DFT results

Calculations on orthorhombic Ca2Si (Pnma) with r²SCAN+rVV10 yield a highest hole effective mass in any crystal direction of 1.82 m0, an energy separation between the highest and second-highest valence bands at the VBM k-point of 0.43 eV, a minimum interband spacing to the next-higher band over near-edge electron states of 0.69 eV, a smallest separation ΔE_min to the next band for near-edge hole states of 0.33 eV, an average effective mass of the heavier carrier of 0.54 m0 and an e–h directional contrast of 36.9. With r²SCAN+rVV10, we obtain for Mn3As2 (Ibam) a highest hole effective mass in any crystal direction of 3.01 m0, an energy separation between the highest and second-highest valence bands at the VBM k-point of 0.17 eV, a minimum interband spacing to the next-higher band over near-edge electron states of 0.01 eV and a smallest separation ΔE_min to the next band for near-edge hole states of 0.01 eV. Calculations on K2RhGaH6 (Fm-3m) with r2SCAN meta-GGA yield a highest hole effective mass in any crystal direction of 0.11 m0, an energy separation between the highest and second-highest valence bands at the VBM k-point of 1.79 eV, a minimum interband spacing to the next-higher band over near-edge electron states of 0.00 eV, a smallest separation ΔE_min to the next band for near-edge hole states of 1.69 eV and a Nv*K* (electrons) of 68.0. Calculations on Ag2WS4 (I-42m) with r²SCAN+rVV10 yield a highest hole effective mass in any crystal direction of 39.09 m0, an energy separation between the highest and second-highest valence bands at the VBM k-point of 0.30 eV, a minimum interband spacing to the next-higher band over near-edge electron states of 0.00 eV and a minimum vertical separation between the two highest valence bands near the VBM of 0.22 eV. With r2SCAN meta-GGA, we obtain for alpha-Li2O a highest hole effective mass in any crystal direction of 2.18 m0, an energy separation between the highest and second-highest valence bands at the VBM k-point of 0.00 eV, a minimum interband spacing to the next-higher band over near-edge electron states of 5.00 eV and a smallest separation ΔE_min to the next band for near-edge hole states of 0.00 eV. Calculations on CaI2 (P-3m1) with r2SCAN meta-GGA yield a highest hole effective mass in any crystal direction of 1.91 m0, an energy separation between the highest and second-highest valence bands at the VBM k-point of 0.23 eV, a minimum interband spacing to the next-higher band over near-edge electron states of 1.62 eV, a smallest separation ΔE_min to the next band for near-edge hole states of 0.17 eV and an average in-plane hole effective mass (r2SCAN) of 1.91 m0. Calculations on InGaBr2 (Pmma) with r2SCAN meta-GGA yield a highest hole effective mass in any crystal direction of 4.35 m0, an energy separation between the highest and second-highest valence bands at the VBM k-point of 1.01 eV, a minimum interband spacing to the next-higher band over near-edge electron states of 0.77 eV, a smallest separation ΔE_min to the next band for near-edge hole states of 0.98 eV, an abs(Ec↑ − Ec↓) of 0.00 eV and an energy separation between the VBM and the opposite-spin valence band edge of 0.00 eV. Calculations on TlFeO2 (I-42d) with r²SCAN+rVV10 yield a highest hole effective mass in any crystal direction of 9.78 m0, an energy separation between the highest and second-highest valence bands at the VBM k-point of 0.48 eV, a minimum interband spacing to the next-higher band over near-edge electron states of 0.28 eV and a smallest separation ΔE_min to the next band for near-edge hole states of 0.23 eV.